First-principles data

Within rev-vdW-DF2//r²SCAN+rVV10, MoOCl4 adsorbed on Ru(0001), with a full layer of H in fcc hollows (1.01 nm² cell) (remark: not checked against measurements; crowded by its periodic images; the adsorbed molecule is an ion) is found to have a molecular adsorption energy (negative if bound) of -0.78 eV.
HfCl4 adsorbed on amine-functionalized monoclinic HfO2(001) bearing 3.8 bridging NH2 and 3.8 bridging OH groups per square nanometer (1.06 nm² supercell) was studied in rev-vdW-DF2//r²SCAN+rVV10 (remark: not checked against measurements; the slab has a lower form), where its molecular adsorption energy (negative if bound) equals -1.95 eV.
Dicarbonyl(methylcyclopentadienyl)(nitrosyl)molybdenum adsorbed on a full inhibitor layer of bis(dimethylamino)dimethylsilane (bound by SiMe2(NMe2)2 + H* → SiC4H12N* + C2H7N; 2.1 per nm²) on a-SiO2 with an OH site density of 4.1 sites/nm² (1.45 nm² supercell) was studied in ωB97M-V//r²SCAN+rVV10 (remark: not checked against measurements; one patch of a glass that a learned potential made; the slab has a lower form), where its molecular adsorption energy (negative if bound) equals -0.85 eV.
Within optB88-vdW//r²SCAN+rVV10, Mo(CO)6 adsorbed on a full inhibitor layer of diethyl sulfide (bound by Et2S → C2H5S* + C2H5*; 2.2 per nm²) on bare TiN(100) (1.78 nm² cell) (remark: not checked against measurements) is found to have a molecular adsorption energy (negative if bound) of -1.12 eV.
Tricarbonyl(trimethylenemethane)ruthenium adsorbed on a full inhibitor layer of butylphosphonic acid (bound by BuPO3H2 + OH* → PC4H10O3* + H2O; 3.4 per nm²) on amorphous MoO3, OH coverage 4.1 nm⁻² (native MoOx model) (1.46 nm² supercell) was studied in optB88-vdW//r²SCAN+rVV10 (remark: not checked against measurements; one patch of a glass that a learned potential made), where its molecular adsorption energy (negative if bound) equals -0.72 eV.
MoCl5 adsorbed on a full inhibitor layer of (dimethylamino)trimethylsilane (bound by SiMe3(NMe2) → SiC5H14N* + ½ H2; 1.9 per nm²), less one molecule per cell, on bare Cu(110) surface (1.08 nm² supercell) was studied in rev-vdW-DF2//r²SCAN+rVV10 (remark: not checked against measurements; the inhibitors move aside, over an unknown barrier), where its molecular adsorption energy (negative if bound) equals -4.03 eV.
Within ωB97M-V//r²SCAN+rVV10, tricarbonyl(trimethylenemethane)ruthenium adsorbed on a full inhibitor layer of phenol (bound by phenol → C6H5O* + H*; 1.7 per nm²) on amorphous Si3N4 with 4.3 NH2 and 4.3 NH per nm² (1.16 nm² cell) (remark: not checked against measurements; one patch of a glass that a learned potential made; the slab has a lower form) is found to have a molecular adsorption energy (negative if bound) of -0.84 eV.
Tris(methylcyclopentadienyl)yttrium adsorbed on a full inhibitor layer of (dimethylamino)trimethylsilane (bound by SiMe3(NMe2) → SiC5H14N* + ½ H2; 2.0 per nm²), less one molecule per cell, on bare W(110) surface (1.48 nm² supercell) was studied in rev-vdW-DF2//r²SCAN+rVV10 (remark: not checked against measurements), where its molecular adsorption energy (negative if bound) equals -2.22 eV.
Tricarbonyl(trimethylenemethane)ruthenium adsorbed on a full inhibitor layer of (dimethylamino)trimethylsilane (bound by SiMe3(NMe2) → SiC5H14N* + H*; 2.7 per nm²) on clean CoSi2(111) terminated by a Si-Co-Si trilayer (1.10 nm² supercell) was studied in rev-vdW-DF2//r²SCAN+rVV10 (remark: not checked against measurements), where its molecular adsorption energy (negative if bound) equals -0.43 eV.
Within rev-vdW-DF2//r²SCAN+rVV10, tetrakis(dimethylamido)hafnium adsorbed on a full inhibitor layer of aniline (bound by aniline + OH* → C6H6N* + H2O; 3.3 per nm²), less one molecule per cell, on (0001)-oriented hexagonal La2O3 with a hydroxyl-terminated surface carrying 10.0 OH sites per nm² (1.20 nm² supercell) (remark: not checked against measurements; the slab has a lower form; the surface has many forms, and lower ones may exist) is found to have a molecular adsorption energy (negative if bound) of -0.79 eV.
Bis(cyclopentadienyl)ruthenium adsorbed on bare a-Al2O3 (1.11 nm² supercell) was studied in HSE06-D3(BJ)//r²SCAN+rVV10 (remark: not checked against measurements; includes a rearrangement of the surface; one patch of a glass that a learned potential made), where its molecular adsorption energy (negative if bound) equals -1.28 eV.
H2 adsorbed on Si(100)-(2×1), with one H on each dimer atom, carrying the product of Mo(C6H6)2 → Mo(C6H6)* + C6H6 (1.18 nm² supercell) was studied in HSE06-D3(BJ)//r²SCAN+rVV10 (remark: not checked against measurements; a bond of the adsorbed molecule is much longer than in the gas; the precursor's own reaction is doubtful), where its molecular adsorption energy (negative if bound) equals -0.85 eV.